Computed values

RPBE gives grain boundary diffusion of Si along the Σ3(111)[1-10] symmetric tilt boundary of fcc Rh (remark: the same calculation in r2SCAN missed its lab check) a segregation energy from its most stable site in bulk Rh (negative if bound) of -0.06 eV.